Y₃Pd₂Au₃ (P-62m)
functional: r2SCAN meta-GGA
electric field gradient V_zz at Au: 30.2 ×10²¹ V/m²
electric field gradient asymmetry η at the gold nucleus: 0.19
Au quadrupolar coupling constant C_Q (absolute value): 400 MHz
highest nuclear quadrupole resonance frequency of gold: 201 MHz

Pd₂PtAu₉ (P4/mmm)
functional: r2SCAN meta-GGA
electric field gradient V_zz at Pt: 0.32 ×10²¹ V/m²
electric field gradient asymmetry η at the platinum nucleus: 0.00

Eu3BiV4O16 (C222)
functional: r2SCAN meta-GGA
avg. Bader vol. (Eu): 14.5 Å³
avg. Bader vol. (Bi): 16.0 Å³
avg. Bader vol. (V): 7.5 Å³
avg. Bader vol. (O): 15.4 Å³

Co₂(OH)₃Br (C2/m), temp. 300 K
functional: r2SCAN+U
anharmonic phonon linewidth as a percentage of phonon frequency (weighted by heat capacity): 2.5

Bi₂OS₂(001) covered by BaS(100)
functional: r2SCAN+rVV10 with HSE06 band edges
valence band offset of BaS with respect to Bi₂OS₂: 0.02 eV
conduction band offset of BaS with respect to Bi₂OS₂: 2.42 eV

Na2Ta4O11 (R-3c), Ni on Ta's site, site 18e at 0.36 0 0.25
functional: r2SCAN with HSE06 band edges
remark: further charges may be stable
photoluminescence linewidth at 300 K for recombination of a valence-band hole with the defect in charge state -3: 0.64 eV

BaSr2Te3 (P-3m1)
functional: HSE06 + SOC
intrinsic σ/τ at 900 K: 2.4e-05 ×10¹⁸ per Ω m s

a-La₄₀O₆₀, Ag at the La position
functional: HSE06 hybrid DFT
remark: this method failed its lab check; a learned potential made the glass
standard deviation over sites of the -1/-2 transition level above the valence band edge: 0.30 eV

Fm-3m PbS(110) on Pn-3m Cu2O(110)
functional: r2SCAN+rVV10 with HSE06 band edges
remark: this method missed its lab check
valence band offset of PbS with respect to Cu₂O: 0.20 eV
conduction band offset of PbS with respect to Cu₂O: -1.45 eV

CaRhIn₄ (Pmma), p-type conduction
functional: HSE06 + SOC
Seebeck coefficient at 900 K and a carrier concentration of 1e+18 cm⁻³: 4 μV/K
Seebeck coefficient at 900 K and a carrier concentration of 1e+19 cm⁻³: 4 μV/K
Seebeck coefficient at 900 K and a carrier concentration of 1e+20 cm⁻³: 4 μV/K
Seebeck coefficient at 900 K and a carrier concentration of 1e+21 cm⁻³: 4 μV/K

La₃NS₃ (Pnma), n-type carriers
functional: r2SCAN + SOC
Seebeck coefficient at 300 K and a carrier concentration of 1e+21 cm⁻³: -13 μV/K

BaSrCu2S2F2 (P4mm)
functional: r2SCAN + SOC
intrinsic electrical conductivity in the a direction divided by the relaxation time at 900 K: 6.4e-05 ×10¹⁸ per Ω m s
σ_c/τ (undoped, 900 K): 5.4e-06 ×10¹⁸ per Ω m s

Bi contact to H-terminated diamond(001)
functional: r2SCAN meta-GGA
interfacial energy: 0.51 J m⁻²

BiSe₂(10-1)/Ba₂PbO₄(001)
functional: r2SCAN+rVV10
W_sep: 0.70 J m⁻²
interface dipole potential: 2.48 eV

MgPt₂Zn (P4/mmm)
functional: r2SCAN meta-GGA
electric field gradient V_zz at Pt: 21.5 ×10²¹ V/m²
electric field gradient asymmetry η at the platinum nucleus: 0.07

NdTa7O19 (P-6c2), at 300 K
functional: r2SCAN meta-GGA
κ_L along a: 1.3 W/(m K)
lattice thermal conductivity κ_l in the b direction: 1.3 W/(m K)
phonon thermal conductivity parallel to c: 3.6 W/(m K)

Al₅C₃N (P6₃/mmc), p-type conduction
functional: HSE06 + SOC
Seebeck coefficient at 900 K and a carrier concentration of 1e+18 cm⁻³: 777 μV/K
Seebeck coefficient at 900 K and a carrier concentration of 1e+19 cm⁻³: 579 μV/K
Seebeck coefficient at 900 K and a carrier concentration of 1e+20 cm⁻³: 382 μV/K
Seebeck coefficient at 900 K and a carrier concentration of 1e+21 cm⁻³: 194 μV/K

monoclinic HfO2 (P21/c), Ba on Hf's site next to C on O's site
functional: HSE06 hybrid DFT
remark: the host may rearrange around Ba_Hf–C_O(+4); Ba_Hf–C_O(+4) may not be converged
transition level (4+/2+) above E_v: 2.37 eV
transition level (4+/2+) below E_c: 3.35 eV

Tb₃Al (Pm-3m)
functional: r2SCAN meta-GGA
E_above_hull: 29 meV atom⁻¹

ZnCr₅S₈ (I-4m2)
functional: r2SCAN + SOC
magnetic anisotropy field H_K: 0.54 T
magnetic hardness parameter √(K/(μ₀M_s²)): 0.61
theoretical limit of the magnetic energy product (BH)_max: 109 kJ/m³

MgAuZn3 (P21/m)
functional: r2SCAN meta-GGA
electric field gradient V_zz at Au: -18.5 ×10²¹ V/m²
electric field gradient asymmetry η at the gold nucleus: 0.25

TbTaO₄ (C2/c), Co at the Ta position
functional: r2SCAN with HSE06 band edges
remark: 4f levels left out
transition level (2+/0) above E_v: 1.08 eV
transition level (2+/0) below E_c: 4.62 eV

VIr2Zn (P4/mmm)
functional: r2SCAN meta-GGA
electric field gradient V_zz at Ir: 18.0 ×10²¹ V/m²
electric field gradient asymmetry η at the iridium nucleus: 0.00

Pd₅Pt₅Au₂ (P-1)
functional: r2SCAN meta-GGA
electric field gradient V_zz at Au: -1.66 ×10²¹ V/m²
electric field gradient asymmetry η at the gold nucleus: 0.83
Au quadrupolar coupling constant C_Q (absolute value): 22.0 MHz
highest nuclear quadrupole resonance frequency of gold: 12.2 MHz